{"compound": "ordered Sn0.5Si0.5", "space_group": "F-43m", "method": "HSE", "remark": "doubtful: it includes the strain energy of another functional's geometry", "mixing energy relative to Si and Sn in the Fd-3m structure [meV atom⁻¹]": 147.6}